Calculated properties

crystal  system  theory  remark  log10 of the uptake rate on Ru(0001) over that on SiOCH (250 °C)  log10 of the uptake rate on Ru(0001) over that on SiOCH (350 °C)
bare Ru(0001) versus methylated amorphous SiO2 (a model of SiOCH), with 2.8 Si-CH3 and 1.4 OH per nm²  initial uptake of (ethylcyclopentadienyl)(pyrrolyl)ruthenium after the inhibitor bis(dimethylamino)dimethylsilane (100 Pa; a layer with a one-molecule gap in each cell wherever it stays, which leaves SiOCH with none), P_prec = 10 Pa  transition-state theory on rev-vdW-DF2//r2SCAN+rVV10 (no better than guessing on published processes)  this method missed its lab check on sticking probabilities; first steps on ideal surfaces, not a film's selectivity; one patch of a glass that a learned potential made; the slab may have a lower form; this approach missed its lab check on selectivity; uptake on Ru(0001) is rough  5.4  3.9